Simulation summary

r2SCAN+rVV10 gives SiH₄-adsorbed hydroxylated m-HfO₂ (001) surface, 7.6 bridging OH groups/nm² (coverage 0.95 per nm², intact) a smallest interatomic distance between non-bonded adsorbate H and surface Hf atoms of 2.76 Å and a maximum change in Si–H bond length upon adsorption of 0.013 Å.